GeN₄SiZn₂ (Pm, no. 6), N_Zn× defect (4-fold site), 32 atoms/cell by OFR2 => net spin moment of the cell 1 μB, largest spin moment on one atom 0.429 μB